Al2Ga2TeSeS2 (space group Cm) was studied in HSE06+D3(BJ) (remark: doubtful: it includes the strain energy of another functional's geometry), where its mixing energy relative to Ga<sub>4</sub>TeSeS<sub>2</sub> and Al<sub>4</sub>TeSeS<sub>2</sub> in the Cm structure equals -10.19 meV/atom.

Within HSE06 hybrid DFT, a (110)-oriented monoclinic TiNb<sub>2</sub>C<sub>2</sub> surface (space group C2/c) (slab thickness = 17.8 Å) is found to have a calculated band gap of 0.0 eV.

a (100)-oriented monoclinic CoCuAl surface (space group P2<sub>1</sub>/m) (slab thickness = 7.7 Å) was studied in r2SCAN meta-GGA, where its net magnetization equals 0.6 μB/atom.

Within r2SCAN+SOC, a neutral platinum vacancy defect (site 2 of 4) in tetragonal Pt<sub>9</sub>Zn<sub>2</sub>In (space group P4/mmm) (24-atom supercell, referenced to the pure elements) (remark: doubtful: it includes the strain energy of another functional's geometry) is found to have a defect formation enthalpy ΔH<sub>f</sub> of 1.2 eV.